First-principles data

slab model of the monoclinic HfO2 (100) surface (P21/c, free-standing, 6 cation layers), with 2 adsorbed HF per face in a 27 Å² surface unit cell; r²SCAN+rVV10 (remark: not checked against measurements); cation sublattice layer spacing L1–L2 (L1 at the surface, both faces averaged): 2.247 angstrom; cation sublattice layer spacing L2–L3 (L1 at the surface, both faces averaged): 2.782 angstrom; cation sublattice layer spacing L3–L4 (L1 at the surface, both faces averaged): 2.242 angstrom
a free-standing (001) film of 6 cation layers cut from polar orthorhombic (Pca21) ZrO2, polar axis c, with 1 H2O taken up on each face and 1 × (H⁺ taken off on the positive face and H⁺ added on the negative face) per 27 Å² cell; r²SCAN+rVV10 (remark: not checked against measurements); cation layer 1–2 spacing (numbering from the +P face): 2.444 angstrom; cation layer 2–3 spacing (numbering from the +P face): 2.527 angstrom; cation layer 3–4 spacing (numbering from the +P face): 2.530 angstrom; cation layer 4–5 spacing (numbering from the +P face): 2.545 angstrom; cation layer 5–6 spacing (numbering from the +P face): 2.522 angstrom